| Crystal | Space group | System | Method | Total (electronic + ionic) dielectric constant |
|---|---|---|---|---|
| Y2SiMoO8 | I-4 | biaxially strained by +1.2% in the (001) plane | r2SCAN+D3(BJ)-ATM | 16 |
| SrCdOTe | P63mc | in the SrZnOTe lattice | r2SCAN+D3(BJ)-ATM | 10 |